DFT results

Crystal  Symmetry  System  Functional  Remark  Result
180° DW on (10-10) in wurtzite-type CuBr  -  zigzag inversion domain boundary IDB*  LDA on r2SCAN+rVV10 geometries  not checked against measurements; a lower form on the path isn't counted  σDW -21.5 mJ/m²; Peierls barrier of the domain wall per unit area 127.1 mJ/m²
amorphous HfO2 with 6.7 F per nm²  -  reaction Hf* + 4 F* + 4 CH3OH(g) → Hf vacancy + Hf(OCH3)4(g) + 4 HF(g) at a top Hf atom (originally bonded to 5 F and 1 O), 1.19 nm² cell  RPBE//r2SCAN+rVV10  r2SCAN+rVV10 missed its lab check on which materials etch; one patch of a glass that a learned potential made; the surface is metastable, as it has a lower form  overall reaction energy per atom removed 3.62 eV
cubic Sc2O3  Ia-3  interstitial As  HSE06  a lower state may be missing; an unsure finite-size correction; the host's gap may be too narrow; this method missed its lab check  charge-state transition level (3+/5+) referenced to the VBM 1.54 eV; charge-state transition level (3+/5+) under the CBM 4.18 eV
layer of adsorbed NO on Ni/Si-terminated NiSi(010) (lattice parameters b < a < c)  -  A = 1.16 nm²  optB88-vdW//rev-vdW-DF2  not checked against measurements; at best metastable in rev-vdW-DF2  average adsorption energy per adsorbate at a coverage of 13.9 nm⁻² (negative if bound) -1.46 eV